DFT (r2SCAN) predicts that platinum indium antimonide (Pt<sub>2</sub>InSb) in P-6m2 has a volume of 20.4 Å³ per atom. DFT (r2SCAN) predicts that intermetallic La<sub>5</sub>Ru<sub>3</sub>Al<sub>2</sub> in I2<sub>1</sub>3 (spin-paired calculation) has a volume of 24.6 Å³ per atom.